Crystal  Theory  Remark  Reaction energy (each species adsorbed separately) [eV]
the reaction Al(CH3)3* + MoO2Cl2* → Al(CH3)3Cl* + MoO2Cl* on Mo(110)  r2SCAN+rVV10//rev-vdW-DF2  this method puts whole depositions too far uphill; a pose with a barely broken bond is lower  0.95